Ni2CuAl4 [I4/mmm] by DFT (r2SCAN) => near-Fermi-level density of states (DOS, window half-width ≈ 0.2 eV) 0.332 states/eV per atom, elastic constant C$_{13}$ 88.95 GPa, elastic constant C$_{44}$ 71.21 GPa
Cd1 Hg1 Mg1 Te4 Zn1 [Pmm2, orthorhombic] by AM05 => calculated bandgap energy 0.64 eV